CaPtWO6 (#149) was studied in PET-OMAD-S (machine-learned potential), where its elastic stiffness c44 equals 42.05 GPa, its isotropic Poisson ratio (VRH) equals 0.327, its isotropic aggregate VP equals 4.599 km s⁻¹, its vt (polycrystal) equals 2.332 km s⁻¹ and its θD from the mean sound velocity equals 331.8 K.

Within MACE-MPA-0 (machine-learned potential), NaScCuAgCl6 (#146) is found to have an elastic stiffness c44 of 7.64 GPa, a maximum zone-centre phonon frequency ω_max of the modelled cell of 282.8 1/cm, an isotropic Poisson ratio (VRH) of 0.331, an isotropic aggregate VP of 3.504 km s⁻¹, a vt (polycrystal) of 1.762 km s⁻¹ and a θD from the mean sound velocity of 202.5 K.

Within PET-OMat-S (machine-learned potential), NiRh2Ga3 (#123) is found to have an elastic stiffness c44 of 66.21 GPa, an isotropic Poisson ratio (VRH) of 0.384, an isotropic aggregate VP of 4.722 km s⁻¹, a vt (polycrystal) of 2.047 km s⁻¹ and a θD from the mean sound velocity of 288.9 K.

Within PET-OMat-S (machine-learned potential), Hf3NbPd2 (#99) is found to have an elastic stiffness c44 of 64.68 GPa, an isotropic Poisson ratio (VRH) of 0.368, an isotropic aggregate VP of 3.976 km s⁻¹, a vt (polycrystal) of 1.817 km s⁻¹ and a θD from the mean sound velocity of 228.1 K.